Simulation summary

compound & symmetry & theory & average volume per atom [Å³ per atom] \\
\hline
Ho2CrO2S4 & P21/m & r2SCAN+rVV10 & 19 \\
BaMnPd$_6$ & Fm$\bar{3}$m & DFT-r2SCAN & 17 \\